{"compound": "InGa6As2Sb5", "space_group": "R3m", "method": "PET-OMAD-S (machine-learned potential)", "bulk modulus [GPa]": 51}
{"compound": "ordered Zn0.25Cd0.75O", "space_group": "Pm-3m", "method": "DFT-PBE", "bulk modulus [GPa]": 133}
{"compound": "YMn6SnSi3Ge2", "space_group": "P-6m2", "method": "MACE-MPA-0 (machine-learned potential)", "bulk modulus [GPa]": 115}
{"compound": "Zn8Se2Te3S3", "space_group": "Pm", "method": "Stillinger-Weber (force field)", "bulk modulus [GPa]": 84}